According to HSE06, the Sb$_{Te}$ defect (site 6 of 6) in HfMo$_3$Se$_2$Te$_6$ (space group P3m1) (site fraction 1/24) has a D(E) averaged from about 0.4 eV below to about 0.4 eV above E$_F$ of 0.153 states/eV per atom.
According to r2SCAN, RuCo$_4$Al$_2$Si$_3$ (space group Amm2) has a D(E) averaged from about 0.4 eV below to about 0.4 eV above E$_F$ of 0.223 states/eV per atom, a spin polarization near the Fermi level of 47.69 % and a maximum local spin moment of 0.830 μ_B.
According to LDA, the Se$_{B}$ defect in AlB2-type MoB$_2$ (site fraction 1/16) has a D(E) averaged from about 0.4 eV below to about 0.4 eV above E$_F$ of 0.511 states/eV per atom.
According to HSE06, FeW$_7$B$_4$ (space group Imma) (pair arrangement: intermediate) has a D(E) averaged from about 0.4 eV below to about 0.4 eV above E$_F$ of 0.356 states/eV per atom, a spin polarization near the Fermi level of -5.94 %, a net spin magnetic moment per cell of 5.211 μ_B and a maximum local spin moment of 3.029 μ_B.
At the HSE06 level, the Si$_{C}$ defect (site 2 of 6) in Al$_4$Hf$_2$ZrC$_6$ (space group R3m) (site fraction 1/24) shows a D(E) averaged from about 0.4 eV below to about 0.4 eV above E$_F$ of 0.105 states/eV per atom.
At the mBEEF level, the neutral Te$_{Ge}$ defect (site 3 of 4) in Cu$_2$GeTe$_3$ (space group P1) (calculated in a cell of 24 atoms) shows a D(E) averaged from about 0.4 eV below to about 0.4 eV above E$_F$ of 0.367 states/eV per atom.
According to HSE06, the Si$_{Al}$ defect (next to 6 Al, 2 Co, 2 Ir and 4 Ni) in IrCoNi$_4$Al$_6$ (space group Fmm2) (site fraction 1/12) has a D(E) averaged from about 0.4 eV below to about 0.4 eV above E$_F$ of 0.310 states/eV per atom.
At the r²SCAN+D3(BJ)-ATM level, ordered Ge$_{2.5}$Si$_{1.5}$C$_3$ (space group P1) shows a D(E) averaged from about 0.4 eV below to about 0.4 eV above E$_F$ of 0.102 states/eV per atom.
According to PBEsol, Pt5PbP (space group P4/mmm) has a D(E) averaged from about 0.4 eV below to about 0.4 eV above E$_F$ of 0.379 states/eV per atom.
According to OFR2, the Cd$_{Al}$ defect (site 1 of 6) in RuCu$_3$Al$_6$ (space group P3m1) (site fraction 1/18) has a D(E) averaged from about 0.4 eV below to about 0.4 eV above E$_F$ of 0.234 states/eV per atom.
At the r²SCAN+D3(BJ) level, the As$_{S}$ defect (site 1 of 5) in Hf$_3$Ta$_2$S$_5$Se$_5$ (space group P3m1) (site fraction 1/15) shows a D(E) averaged from about 0.4 eV below to about 0.4 eV above E$_F$ of 0.300 states/eV per atom.
At the SG4 level, the neutral v$_{As}$ defect (site 1 of 2) in Sn$_4$As$_3$S (space group Cmmm) (calculated in a cell of 32 atoms) shows a D(E) averaged from about 0.4 eV below to about 0.4 eV above E$_F$ of 0.386 states/eV per atom.
At the r2SCAN level, the S$_{N}$ defect (site 1 of 3) in Zr$_7$C$_2$N$_5$ (space group P$\bar{1}$) (site fraction 1/10) shows a D(E) averaged from about 0.4 eV below to about 0.4 eV above E$_F$ of 0.295 states/eV per atom.
At the r2SCAN level, Sc$_4$Hf$_4$Bi$_3$As (space group I4mm) shows a D(E) averaged from about 0.4 eV below to about 0.4 eV above E$_F$ of 0.750 states/eV per atom and a ΔH$_{mix}$ relative to ScHfBi (P4/nmm) and ScHfAs (P4/nmm) of 30.25 meV atom⁻¹.
At the LDA level, a neutral As vacancy (site 2 of 4) in Ga6NAs4Sb (space group Cm) (36-atom cell) shows a D(E) averaged from about 0.4 eV below to about 0.4 eV above E$_F$ of 0.137 states/eV per atom.
At the r2SCAN level, Li substituting for Zn in Mg5ZnGa2 (space group P63/mmc) (1 in 6) shows a D(E) averaged from about 0.4 eV below to about 0.4 eV above E$_F$ of 0.261 states/eV per atom.
According to r²SCAN+D3(BJ)+SOC, PtCuAl$_6$ (space group Pmmm) has a D(E) averaged from about 0.4 eV below to about 0.4 eV above E$_F$ of 0.333 states/eV per atom.
At the rev-vdW-DF2 level, the La$_{Y}$ defect (20-fold site) in YCuAl$_2$ (space group C2/m) (site fraction 1/9) shows a D(E) averaged from about 0.4 eV below to about 0.4 eV above E$_F$ of 0.534 states/eV per atom.
According to r²SCAN+SOC, Li substituting for Au in SrAuSi (space group P-6m2) (1 in 8) has a D(E) averaged from about 0.4 eV below to about 0.4 eV above E$_F$ of 0.491 states/eV per atom.
At the GAM level, NbSi$_4$C$_5$ (space group P3m1) shows a D(E) averaged from about 0.4 eV below to about 0.4 eV above E$_F$ of 0.226 states/eV per atom.
At the r²SCAN+D3(BJ) level, the neutral Ge$_{Pd}$ defect in YPdZnGe$_2$ (space group I$\bar{4}$m2) (calculated in a cell of 25 atoms) shows a D(E) averaged from about 0.4 eV below to about 0.4 eV above E$_F$ of 0.316 states/eV per atom.
According to r²SCAN+SOC, Ta substituting for Nb (next to 5 Nb and 3 W) in Nb4W3 (space group R-3m) (1 in 16) has a D(E) averaged from about 0.4 eV below to about 0.4 eV above E$_F$ of 0.844 states/eV per atom.
According to HISS, Ca$_2$Y$_3$S$_6$ (space group C2/m) (remark: doubtful) has a D(E) averaged from about 0.4 eV below to about 0.4 eV above E$_F$ of 0.212 states/eV per atom.
At the PBEsol level, the C$_{O}$ defect in Zr$_6$NO (space group R32) (site fraction 1/4) shows a D(E) averaged from about 0.4 eV below to about 0.4 eV above E$_F$ of 0.772 states/eV per atom.